Within r2SCAN+rVV10, K4Au2Se (space group No. 139) is found to have an E_f of -0.68 eV per atom.
TlCoO2(OH)2 (space group Cm) was studied in r2SCAN+rVV10, where its E_f equals -1.02 eV per atom.
ScZr7Ni4Pd4Sn8 (space group No. 44) was studied in r2SCAN, where its E_f equals -0.79 eV per atom.
Within r2SCAN, NbC (space group P-6m2) is found to have an E_f of -0.20 eV per atom. Measurements on NbC (Fm-3m) find a formation enthalpy of -138.9 kJ/mol (298 K).
silicon monotelluride (space group No. 36) was studied in vdW-DF-cx, where its E_f equals 0.02 eV per atom.
La3BiO3 (space group No. 136) was studied in r2SCAN+rVV10, where its E_f equals -3.06 eV per atom.
SrCuAuO4 (space group No. 15) was studied in HSE06, where its E_f equals -1.11 eV per atom.
Within r2SCAN, MnCo2Rh6 (space group No. 162) is found to have an E_f of -0.03 eV per atom.
Ti2TaC2Sb2 (space group No. 166) was studied in r2SCAN, where its E_f equals -0.69 eV per atom.
MnSc2UHfN5 (space group Cm) was studied in r2SCAN, where its E_f equals -1.68 eV per atom.
TiCo4Ni5 (space group No. 65) was studied in r2SCAN, where its E_f equals -0.15 eV per atom.
Within r2SCAN+U, Mg13Ni4VO18 (space group No. 5) is found to have an E_f of -2.60 eV per atom.
Ti13Si3B20 (space group No. 187) was studied in r2SCAN, where its E_f equals -1.02 eV per atom.
Zn2Al (space group I4/mmm) was studied in r2SCAN, where its E_f equals 0.04 eV per atom.
K2Hf3Pd9As3P4 (space group Pm) was studied in r2SCAN+rVV10, where its E_f equals -0.76 eV per atom.
Nb2Mo2MnBeAlSi (space group No. 69) was studied in r2SCAN, where its E_f equals -0.32 eV per atom.